First-principles data

formula & case & functional & remark & result \\
\hline
(2×4) mixed-dimer phase of the bare InP(001) surface & neutral Sb atom on P's site, 2.77 nm² surface cell & ωB97M-V//r2SCAN+rVV10 & r2SCAN+rVV10 missed its lab check & segregation energy from the seventh atomic layer to the top atomic layer (negative if favourable) -0.76 eV; segregation energy from the seventh atomic layer to the third atomic layer (negative if favourable) -0.37 eV; segregation energy from the seventh atomic layer to the fifth atomic layer (negative if favourable) -0.12 eV \\
(2×4) mixed-dimer phase of the bare InP(001) surface & neutral C atom on P's site, 2.77 nm² surface cell & rev-vdW-DF2//r2SCAN+rVV10 & r2SCAN+rVV10 missed its lab check; a carrier lies partly on the slab's underside; includes a rearrangement of the surface & segregation energy from the seventh atomic layer to the top atomic layer (negative if favourable) 0.58 eV \\
clean InP(001)-2×4 with mixed dimers & neutral Te atom on P's site, 2.77 nm² cell & RPBE//r2SCAN+rVV10 & r2SCAN+rVV10 missed its lab check & segregation energy from the seventh atomic layer to the top atomic layer (negative if favourable) -0.99 eV; segregation energy from the seventh atomic layer to the third atomic layer (negative if favourable) -0.56 eV; segregation energy from the seventh atomic layer to the fifth atomic layer (negative if favourable) -0.16 eV \\
(2×4) mixed-dimer phase of the bare InP(001) surface & neutral S atom on P's site, 2.77 nm² surface cell & rev-vdW-DF2//r2SCAN+rVV10 & r2SCAN+rVV10 missed its lab check & segregation energy from the seventh atomic layer to the top atomic layer (negative if favourable) -0.52 eV; segregation energy from the seventh atomic layer to the third atomic layer (negative if favourable) -0.49 eV \\
clean GaAs(001)-β2(2×4) & neutral Sb atom on As's site, 2.55 nm² surface cell & RPBE//r2SCAN+rVV10 & r2SCAN+rVV10 missed its lab check & segregation energy from the seventh atomic layer to the top atomic layer (negative if favourable) -0.54 eV; segregation energy from the seventh atomic layer to the third atomic layer (a fourfold site) (negative if favourable) -0.29 eV; segregation energy from the seventh atomic layer to the third atomic layer (a threefold site next to one anion) (negative if favourable) -0.51 eV; segregation energy from the seventh atomic layer to the fifth atomic layer (negative if favourable) -0.12 eV \\
(2×4) mixed-dimer phase of the bare InP(001) surface & neutral Bi atom on P's site, 2.77 nm² surface cell & HSE06-D3(BJ)//r2SCAN+rVV10 & r2SCAN+rVV10 missed its lab check & segregation energy from the seventh atomic layer to the top atomic layer (negative if favourable) -1.17 eV; segregation energy from the seventh atomic layer to the third atomic layer (negative if favourable) -0.59 eV; segregation energy from the seventh atomic layer to the fifth atomic layer (negative if favourable) -0.18 eV \\